First-principles data

formula & space group & functional & result \\
\hline
CaTa$_{4}$N$_{6}$ & Cmcm, No. 63 & r²SCAN & ħω_p (intraband, unscreened) 2.83 eV; unscreened plasma energy (minimum over polarisation directions) 0.89 eV; energy of the lowest-lying plasmon 15.38 eV; localized surface plasmon resonance quality factor −ε$_{1}$/ε$_{2}$ at 633 nm 0.01; solar absorptance of an opaque sample 51 %; T$_{vis}$ of a 10 nm film 34 % \\
LaTaN$_{2}$S & P4mm, No. 99 & r²SCAN & S-site V$_{zz}$ 4.55 ×10²¹ V/m²; η of the EFG at S 0.00; abs(C$_{Q}$) for S 7.63 MHz; highest nuclear quadrupole resonance frequency of sulfur 3.82 MHz \\
DyNiGa4 & Cmcm & r²SCAN & interband part of Im ε(ω) at a photon energy of 0.5 eV 73; interband part of Im ε(ω) at a photon energy of 0.75 eV 55; interband part of Im ε(ω) at a photon energy of 1 eV 37; interband part of Im ε(ω) at a photon energy of 1.25 eV 34; interband part of Im ε(ω) at a photon energy of 1.5 eV 32; interband part of Im ε(ω) at a photon energy of 2 eV 27 \\
Sc$_{2}$Zr$_{5}$In & Amm2, No. 38 & r²SCAN & average partial charge on scandium by Bader partitioning 1.19 e; average partial charge on zirconium by Bader partitioning -0.17 e; average partial charge on indium by Bader partitioning -1.52 e \\
Mn3Co4Ge & I4/mmm & r²SCAN & interband part of Im ε(ω) at a photon energy of 0.5 eV 71; interband part of Im ε(ω) at a photon energy of 0.75 eV 41; interband part of Im ε(ω) at a photon energy of 1 eV 24; interband part of Im ε(ω) at a photon energy of 1.25 eV 17; interband part of Im ε(ω) at a photon energy of 1.5 eV 12; interband part of Im ε(ω) at a photon energy of 2 eV 12 \\
NbNiIrGa & I-4m2, No. 119 & r²SCAN & ħω_p (intraband, unscreened) 1.82 eV; unscreened plasma energy (minimum over polarisation directions) 1.70 eV; energy of the lowest-lying plasmon 16.09 eV; solar absorptance of an opaque sample 44 %; T$_{vis}$ of a 10 nm film 17 %; spectral extent of optical hyperbolicity 0.00 eV \\
Sc$_{6}$Ir$_{2}$Ga & Immm, No. 71 & r²SCAN & theoretical band gap with SOC 0.00 eV \\
C$_{17}$H$_{19}$NO$_{2}$ & P-1, No. 2 & r2SCAN+rVV10 & shortest C–H bond length 1.08 Å; shortest C–N bond length 1.28 Å; shortest C–O bond length 1.35 Å; d$_{NN}$(C–C) 1.38 Å \\
LaYNiRh & Amm2 & r²SCAN & shortest Ni–Rh bond length 2.71 Å; shortest Y–Rh bond length 2.91 Å; shortest La–Ni bond length 2.94 Å \\
Sc$_{2}$Ru$_{5}$SnB$_{2}$ & P4/mbm, No. 127 & r²SCAN & reflectivity (450 nm) 45 %; reflectivity (550 nm) 39 %; reflectivity (633 nm) 39 %; reflectivity (650 nm) 40 % \\
AgRu(SO$_{4}$)$_{2}$ & C2/m, No. 12 & r²SCAN & net magnetic moment μ 0.00 μ_B/atom \\
TlSmP$_{2}$Se$_{6}$ & P2$_{1}$, No. 4 & r2SCAN+rVV10 & 46 component of the elastic stiffness tensor in Voigt notation 2.3 GPa \\